Computed values

MoP2Ru2Zr(120) surface in No. 31 was studied in PET-MAD, on structures that it relaxed and DFT didn't (remark: on (120), nearest to Mo and Ru), where its MLIP activation barrier E_a for N2 dissociation from the gas phase at MLIP-optimized geometries equals 0.90 eV, its MLIP activation barrier E_a for dissociation of adsorbed N2 at MLIP-optimized geometries equals 1.80 eV, its transition-state energy for N2 dissociation (MLIP energies and geometries) equals 0.90 eV and its E_ads(dissociated N2, adjacent fragments, MLIP//MLIP) equals -0.53 eV. Within VASP (PBEsol with hybrid band edges), a 4H-SiC crystal grown at 2200 °C (anion share 0.8) with Al incorporated at 10^20.3 cm⁻³ is found to have a decimal logarithm of the hole number density per cubic centimetre of 17.85, a log₁₀ solid solubility (cm⁻³) of 20.33 and a supersaturation expressed as a chemical potential difference of -0.0212 eV. Within r2SCAN, C15 Laves phase BaPt2(111) surface is found to have a surface formation energy of 0.9 J m-2. Within r2SCAN, InIrLu in No. 62 is found to have a crystal density of 13.06 g cm⁻³, a formation energy ΔE_cp relative to the most competing phases of -21 meV/atom, a cohesive energy of the solid of 5.41 eV atom⁻¹ and a density of states at the Fermi energy of 0.40 per eV per atom.